Q: What does transition-state theory on r2SCAN+rVV10 give for the reaction O-H* + MoO2Cl2 → O-MoO2Cl* + HCl at a full inhibitor layer of iodoethane (bound by EtI + H* → C2H5* + HI; 4.5 per nm²) on amorphous Al2O3 film surface with an areal OH density of 7.2/nm² (1.11 nm² supercell, gas pressure 10 Pa) (remark: not checked against measurements; a higher saddle may lie on the way; an unconfirmed saddle; one patch of a glass that a learned potential made; the separated products may be too high; the slab has a lower form; with estimated vibrations)?
A: The log10 of the net rate per site in s⁻¹, ignoring competing reactions (250 °C) is 4.0, the log10 of the net rate per site in s⁻¹, ignoring competing reactions (400 °C) is 3.1 and the log10 of the net rate per site in s⁻¹, ignoring competing reactions (550 °C) is 2.4.

Task: estimate the transition-state theory on r2SCAN+rVV10 result for the reaction O-H* + Hf(MeCp)2Me2 → O-Hf(MeCp)2Me* + CH4 (Hf(MeCp)2Me2 = dimethylbis(methylcyclopentadienyl)hafnium) at a full inhibitor layer of butanethiol (bound by BuSH + OH* → C4H9S* + H2O; 3.3 per nm²), less one molecule per cell, on amorphous HfO2 film surface with an areal OH density of 6.7/nm² (1.19 nm² supercell, gas pressure 10 Pa) (remark: not checked against measurements; one patch of a glass that a learned potential made; with estimated vibrations).
Answer: log10 of the net rate per site in s⁻¹, ignoring competing reactions (150 °C) 2.5, log10 of the net rate per site in s⁻¹, ignoring competing reactions (250 °C) 1.5 and log10 of the net rate per site in s⁻¹, ignoring competing reactions (350 °C) 0.8

Q: What does transition-state theory on optB88-vdW//r2SCAN+rVV10 give for the reaction Hf(NMe2)4 → C8H23HfN4* + H* (by C-H scission; Hf(NMe2)4 = tetrakis(dimethylamido)hafnium) at a full inhibitor layer of acetic acid (bound by AcOH → C2H3O2* + ½ H2; 7.6 per nm²), less one molecule per cell, on clean (0001) surface of ruthenium (1.57 nm² supercell, gas pressure 10 Pa) (remark: not checked against measurements; a product has no bond to the surface, and might desorb; an unconfirmed saddle; assumes that the H is carried off; with estimated vibrations)?
A: The log10 of the net rate per site in s⁻¹, ignoring competing reactions (150 °C) is -9.1, the log10 of the net rate per site in s⁻¹, ignoring competing reactions (250 °C) is -8.6 and the log10 of the net rate per site in s⁻¹, ignoring competing reactions (350 °C) is -8.3.

Task: estimate the transition-state theory on optB88-vdW//r2SCAN+rVV10 result for the reaction [C2H3O2]* + MoF6 → F* + [C2H3O2]MoF5* at a full inhibitor layer of acetic acid (bound by AcOH → C2H3O2* + ½ H2; 7.4 per nm²), less one molecule per cell, on clean (110) surface of tungsten (1.48 nm² supercell, gas pressure 10 Pa) (remark: not checked against measurements; each molecule is taken to wait as the bound ion; from a constrained structure, not a true saddle; its electronic state is in doubt; the adsorbed precursor is ionized, so this holds only at about one per cell; the final products' energy is unknown; with estimated vibrations).
Answer: log10 of the net rate per site in s⁻¹, ignoring competing reactions (250 °C) -17.8, log10 of the net rate per site in s⁻¹, ignoring competing reactions (400 °C) -11.2 and log10 of the net rate per site in s⁻¹, ignoring competing reactions (550 °C) -8.0

Task: estimate the transition-state theory on HSE06-D3(BJ)//r2SCAN+rVV10 result for the reaction Hthd → thd* + H* (by O-H scission, opening one of the surface's Si-O bonds; Hthd = 2,2,6,6-tetramethyl-3,5-heptanedione (enol)) on amorphous SiO2 with 4.1 OH per nm² (1.45 nm² cell, gas at 10 Pa) (remark: r2SCAN+rVV10 missed its lab check on sticking probabilities; one patch of a glass that a learned potential made; the product can fall back, so it assumes a further step that takes 1 s; the slab has a lower form; with estimated vibrations).
Answer: log10 of the net rate per site in s⁻¹, ignoring competing reactions (150 °C) -8.9, log10 of the net rate per site in s⁻¹, ignoring competing reactions (250 °C) -9.8, log10 of the net rate per site in s⁻¹, ignoring competing reactions (350 °C) -10.7 and log10 of the net rate per site in s⁻¹, ignoring competing reactions (450 °C) -11.4

Task: estimate the transition-state theory on r2SCAN+rVV10 result for the reaction aniline → C6H6N* + H* (by C-H scission) on clean (110) surface of copper (1.08 nm² supercell, gas pressure 10 Pa) (remark: this method missed its lab check on sticking probabilities; assumes that the H is carried off; with estimated vibrations).
Answer: log10 of the net rate per site in s⁻¹, ignoring competing reactions (150 °C) -1.1, log10 of the net rate per site in s⁻¹, ignoring competing reactions (250 °C) 1.6, log10 of the net rate per site in s⁻¹, ignoring competing reactions (350 °C) 2.7 and log10 of the net rate per site in s⁻¹, ignoring competing reactions (450 °C) 2.4

Q: What does transition-state theory on rev-vdW-DF2//r2SCAN+rVV10 give for the reaction Ru(tmm)(CO)3 → Ru(tmm)(CO)2* + CO (Ru(tmm)(CO)3 = tricarbonyl(trimethylenemethane)ruthenium) at a full inhibitor layer of butyltrihydroxysilane (bound by Si(nBu)(OH)3 + NH2* → SiC4H11O3* + NH3; 3.4 per nm²), less one molecule per cell, on amorphous Si3N4, surface groups: 4.3 NH2/nm² + 4.3 NH/nm² (1.16 nm² supercell, gas pressure 10 Pa) (remark: not checked against measurements; its edge-sharing tetrahedra may be unusually reactive; one patch of a glass that a learned potential made; the reference layer relaxed to a lower form; the slab has a lower form; with estimated vibrations)?
A: The log10 of the net rate per site in s⁻¹, ignoring competing reactions (150 °C) is -20.5, the log10 of the net rate per site in s⁻¹, ignoring competing reactions (250 °C) is -16.6 and the log10 of the net rate per site in s⁻¹, ignoring competing reactions (350 °C) is -14.0.

Task: estimate the transition-state theory on r2SCAN+rVV10 result for the reaction O-H* + HfCp(OMe)3 → O-Hf(OMe)3* + CpH (HfCp(OMe)3 = (cyclopentadienyl)trimethoxohafnium) on wurtzite-type CoO(0001) surface with a bridging OH coverage of 5.7 nm⁻² (model of the native oxide of Co) (1.40 nm² supercell, gas pressure 10 Pa) (remark: this method missed its lab check on sticking probabilities; includes a rearrangement of the surface; other bonds change too; with estimated vibrations).
Answer: log10 of the net rate per site in s⁻¹, ignoring competing reactions (150 °C) 4.1, log10 of the net rate per site in s⁻¹, ignoring competing reactions (250 °C) 4.1, log10 of the net rate per site in s⁻¹, ignoring competing reactions (350 °C) 4.1 and log10 of the net rate per site in s⁻¹, ignoring competing reactions (450 °C) 4.0

Task: estimate the transition-state theory on r2SCAN+rVV10 result for the reaction SiH2(NEt2)2 → SiH(NEt2)2* + H* (SiH2(NEt2)2 = bis(diethylamino)silane) at a full inhibitor layer of butanethiol (bound by BuSH → C4H9S* + ½ H2; 5.9 per nm²), less one molecule per cell, on bare Mo(110) (1.54 nm² cell, gas at 10 Pa) (remark: not checked against measurements; from a constrained structure, not a true saddle; the final products' energy is unknown; with estimated vibrations).
Answer: log10 of the net rate per site in s⁻¹, ignoring competing reactions (150 °C) -58.3, log10 of the net rate per site in s⁻¹, ignoring competing reactions (250 °C) -47.8 and log10 of the net rate per site in s⁻¹, ignoring competing reactions (350 °C) -40.6

Task: estimate the transition-state theory on optB88-vdW//r2SCAN+rVV10 result for the reaction Hf(OiPr)4 → Hf(OiPr)3* + OiPr* (Hf(OiPr)4 = tetraisopropoxohafnium) on amorphous Ta2O5 with 4.7 OH per nm² (1.27 nm² cell, gas at 10 Pa) (remark: r2SCAN+rVV10 missed its lab check on sticking probabilities; crowded by its periodic images; one patch of a glass that a learned potential made; the adsorbed molecule has a nearly broken bond; the product can fall back, so it assumes a further step that takes 1 s; the saddle may be that of another motion; the slab has a lower form; with estimated vibrations).
Answer: log10 of the net rate per site in s⁻¹, ignoring competing reactions (150 °C) 4.1, log10 of the net rate per site in s⁻¹, ignoring competing reactions (250 °C) 4.0, log10 of the net rate per site in s⁻¹, ignoring competing reactions (350 °C) 3.9 and log10 of the net rate per site in s⁻¹, ignoring competing reactions (450 °C) 3.2

Q: What does transition-state theory on HSE06-D3(BJ)//r2SCAN+rVV10 give for the reaction [C6H6N]* + HfCl4 → Cl* + [C6H6N]HfCl3 at a full inhibitor layer of aniline (bound by aniline + OH* → C6H6N* + H2O; 4.2 per nm²), less one molecule per cell, on Cu2O(100) with 5.6 bridging OH per nm² (a model of copper's native oxide) (1.43 nm² cell, gas at 10 Pa) (remark: not checked against measurements; a surface atom is drawn up, over an unknown barrier; from a constrained structure, not a true saddle; the products lie above the transition state; with estimated vibrations)?
A: The log10 of the net rate per site in s⁻¹, ignoring competing reactions (150 °C) is -3.2, the log10 of the net rate per site in s⁻¹, ignoring competing reactions (250 °C) is 0.9 and the log10 of the net rate per site in s⁻¹, ignoring competing reactions (350 °C) is 2.1.